First-principles data

r2SCAN predicts that a nearest-neighbor F_O–F_i pair in quartz (SiO2) [P3_221, trigonal] (in the q = 0 charge state) (remark: such values missed their lab check) has an initial-state O 1s binding-energy shift from the perfect crystal (one atom 1.4 Å from the defect's centre) of 0.00 eV, an initial-state O 1s binding-energy shift from the perfect crystal (one atom 1.6 Å from the defect's centre) of 0.15 eV, an initial-state O 1s binding-energy shift from the perfect crystal (one atom 1.7 Å from the defect's centre) of 0.06 eV, an initial-state O 1s binding-energy shift from the perfect crystal (one atom 3.4 Å from the defect's centre) of 0.19 eV, an initial-state O 1s binding-energy shift from the perfect crystal (one atom 3.5 Å from the defect's centre) of -0.01 eV and an initial-state O 1s binding-energy shift from the perfect crystal (one atom 3.7 Å from the defect's centre, the lower in value of 2 sorts there) of -0.23 eV.
ωB97X-D3(BJ) gives gaseous HfH3Cl (name: chlorotrihydridohafnium) a zero-point energy of 0.512 eV, a lowest harmonic wavenumber of 354 cm-1 and a highest harmonic wavenumber of 1798 cm-1.
r2SCAN+rVV10//rev-vdW-DF2 gives BF2(a) → BF(a) + F(a) on the Mo(321) facet (remark: the same calculation in rev-vdW-DF2 missed its lab check) an activation barrier from the adsorbed reactant of 0.04 eV.
DD-r2SCAN gives Fe_i in 4H-SiC (N↑ − N↓ equivalent to 3 μB at q = +1 and 2 μB at q = 0, higher-lying local minimum at q = +1) (remark: from an extrapolated curve; such barriers missed their lab check, and real ones can be far lower) a classical capture barrier from the configuration-coordinate curves (electron capture at charge +1) of 1.49 eV and a classical capture barrier from the configuration-coordinate curves (hole capture at charge 0) of 1.30 eV.
r2SCAN + SOC predicts that cubic ScRu3C [Pm-3m, cubic] (remark: not checked against measurements) has a product ρλ of resistivity and mean free path (constant mean free path) of 13.1 ×10⁻¹⁶ Ω m².
r2SCAN predicts that wurtzite-structure GaN containing 25 at.% magnesium and 25 at.% hafnium relative to total cations (0 GPa, Ga24Mg12Hf12N48 quasirandom supercell, single configuration) (remark: not checked against measurements) has a lattice constant a of 3.342 Å and a lattice constant c of 5.211 Å.
r2SCAN predicts that an O atom (bonded to 2 In and 2 Zn; 2.68 Å from the defect) at an O vacancy (charge +2; the missing O was bonded to 2 In, 1 Ga and 1 Zn; nearest metals In at 2.0 Å, Zn at 2.3 Å, Ga at 2.3 Å, In at 2.7 Å and In at 3.4 Å) in amorphous InGaZnO_x (In/Ga/Zn molar ratio 4/2/3) (remark: not checked against measurements; a learned potential made the glass; the structure isn't a minimum in HSE06; without the cell's charged background, about 0.2 eV higher per unit of positive charge; with the core hole its sign may differ) has an initial-state O 1s binding-energy shift (relative to its element's mean in the defect-free film) of 0.34 eV and an initial-state O 1s binding-energy shift (relative to the same atom without the defect) of 0.33 eV.
PBEsol gives rutile TiO2 with 4 Ga for Ti and 2 O vacancies in 8 formula units (lowest arrangement found, stress-free, space group P1, the ideal rutile cell's axes a ≤ b) (remark: not checked against measurements; the rutile cell is probably only metastable; undoped rutile TiO2 comes out much too soft; includes local shifts around the defects) a mean polar displacement of Ti along a of 0.060 Å, a mean polar displacement of Ti along b of 0.069 Å, a mean polar displacement of Ti along c of 0.082 Å and an ionic polarization from formal charges of 9.6 μC/cm².
PBE0-D3(BJ)//ωB97X-D3(BJ) gives gaseous PtCl (name: platinum monochloride) (remark: not checked against measurements; includes a large, rough spin-orbit shift) an adiabatic ionization energy of 9.47 eV, a vertical electron affinity of 2.16 eV, an adiabatic electron affinity of 2.16 eV and an anion vertical detachment energy of 2.17 eV.
r2SCAN predicts that Ge on Y's site in YAG (Y3Al5O12) [Ia-3d] has a Bader charge of the Ge atom (defect charge +1) of 2.40 e and a Bader charge of the Ge atom (defect charge -1) of 1.32 e.
r2SCAN on r2SCAN+rVV10 geometries predicts that an I atom (bonded to Si) of intact adsorbed SiH2I2 on Ru(0001) with a quarter monolayer of atomic oxygen adsorbed at hcp hollows in a (2×2) arrangement (at a coverage of 0.99/nm²) (remark: at best metastable, as a reacted form is lower) has a Bader charge of I (ground state) of -0.52 e.
r2SCAN+rVV10 on rev-vdW-DF2 geometries gives an ordered monolayer of the amine C6H7N (R-NH2 → RNH2*, R = phenyl) on anatase-type TiO2 with a clean exposed (101) plane (3.45 molecules/nm², 2 per cell) (remark: this kind of calculation missed its lab check; such changes were mostly too negative) a change in work function on coating (the step in the vacuum level, with no band bending) of -1.78 eV.
HISS predicts that one added water molecule (whole or as two hydroxyls) in amorphous InGaZnO4 of low density (5.53 g/cm³) (at a site beside a void where it rests at charge 0 as two hydroxyls, with O bonded to Zn at 1.92 Å, In at 2.13 Å, and O bonded to Zn at 1.89 Å, Zn at 1.93 Å, Fermi level at the conduction band minimum, against water vapour) (remark: a learned potential made the glass; not checked against measurements, and a related check on crystals missed; without dispersion; one site in one model) has a formation energy (charge 0) of -0.94 eV.
PBEsol on r2SCAN+rVV10 geometries gives tetragonal (P4mm) PbTiO3(001) sandwiched between short-circuited Pt(001) electrodes (17 cation planes thick, ending in PbO, fcc Pt strained to fit the film, single domain, with Ba in place of all the outermost cations at its top interface, polarized away from the top interface) (remark: the same calculation in HSE06 missed its lab check; an interface reacted) an electron barrier (interface that the polarization points away from) of 1.27 eV, an electron barrier (interface that the polarization points toward) of 0.76 eV, a hole barrier (interface that the polarization points away from) of 0.41 eV and a hole barrier (interface that the polarization points toward) of 0.92 eV.
r2SCAN + T-matrix and Boltzmann transport gives O_P in cubic GaP (1E20 defects/cc, defect charge -1, free-carrier scattering off) (remark: this method missed its lab check on dopants that give free carriers; the defect's scattering is probably a little low) a lattice thermal conductivity at 300 K (with only the defect's force-constant change) of 35.6 W/(m K).
r2SCAN-D4//ωB97X-D3(BJ) gives the BeI⁻ + I dissociation channel of electron attachment to an isolated BeI2 molecule (remark: not checked against measurements) a thermochemical threshold energy at 0 K of 2.71 eV.
r2SCAN predicts that an O atom (bonded to 3 Ga and 1 Zn; 2.99 Å from the defect) at interstitial H (charge -1; as a hydroxyl; nearest metals Ga at 2.4 Å, Ga at 2.4 Å, Zn at 2.9 Å, Ga at 2.9 Å and Ga at 3.3 Å) in amorphous Ga-Zn oxide (Ga:Zn = 5:1) (remark: not checked against measurements; a learned potential made the glass; metals trap two of the electrons, and in HSE06 such forms are almost never as stable as charge +1; without the cell's charged background, about 0.2 eV higher per unit of positive charge; with the core hole its sign may differ) has an initial-state O 1s binding-energy shift (relative to its element's mean in the defect-free film) of 0.24 eV and an initial-state O 1s binding-energy shift (relative to the same atom without the defect) of 0.15 eV.
scalar-relativistic Hartree-Fock predicts that an isolated neutral K–Ba atom pair (lowest electronic state found, relative to the separated-atom limit) (remark: not checked against measurements) has an interaction energy (1.2 Å apart) of 100.4 eV, an interaction energy (1.3 Å apart) of 73.13 eV, an interaction energy (1.4 Å apart) of 54.00 eV, an interaction energy (1.5 Å apart) of 40.18 eV, an interaction energy (1.6 Å apart) of 30.19 eV and an interaction energy (1.8 Å apart) of 17.50 eV.
LAK on r2SCAN geometries gives an In atom (bonded to 5 O at 2.03 to 2.19 Å) in amorphous InGaZnO_x (In/Ga/Zn molar ratio 2/1/2) (quenched sample no. 1, free of defects) (remark: such values missed their lab check, which had only other elements; a learned potential made the glass) a quadrupole coupling C_Q of ¹¹⁵In of 141 MHz.
r2SCAN-D4//PBE0-D3(BJ) gives the gas-phase reaction SiCp(OMe)3 → Si(OMe)3 + Cp (remark: not checked against measurements) a bond dissociation enthalpy at 298 K of 305.7 kJ/mol.
LAK on r2SCAN geometries predicts that diamond-structure Si (Fd-3m) in which C replaces 1.56% of the atoms (N_C = 7.7×10²⁰ cm⁻³) (neutral dopants in a periodic supercell, undoped r2SCAN lattice parameters, without SOC) (remark: not checked against measurements) has a dopant scattering potential for electrons (rms matrix element times cell volume, between states 0.58 Å⁻¹ apart and 0.04 eV from the band edge) of 24 eV Å³.
HSE06 on r2SCAN geometries predicts that an O atom (bonded to 1 Ga and 3 Zn; to 1 Ga and 2 Zn without the defect; 3.92 Å from the defect) at interstitial H (charge -1; as a hydroxyl; nearest metals Zn at 2.5 Å, Ga at 2.6 Å, Zn at 2.6 Å, Zn at 2.6 Å and Zn at 2.6 Å) in amorphous Ga-Zn oxide (Ga:Zn = 1:1) (remark: such values missed their lab check; a learned potential made the glass; it may ionize in a larger cell; metals trap two of the electrons, and in HSE06 such forms are almost never as stable as charge +1; includes a lasting rearrangement of the glass) has a quadrupole coupling C_Q of ¹⁷O of -4.50 MHz.
rev-vdW-DF2 predicts that the splitting of surface-bound SiH2F2 into surface-bound SiH2F and one fluorine adatom on the molybdenum/silicon-terminated (110) face of tetragonal MoSi2 (remark: not checked against measurements) has a reaction energy (each species adsorbed separately) of 0.43 eV.
HSE06 predicts that B on Ta's site in ferroelectric LiTaO3 [R3c] (remark: a charge may not be stable; the carriers may be the host's own; the host's gap is unsure) has a transition level above valence band (+4/+3) of 0.14 eV and a transition level below conduction band (+4/+3) of 5.34 eV.